Computed values

DFT-PBE gives HfWTiO6 (space group Imm2) (remark: doubtful) a net moment of 0.2 μB/atom.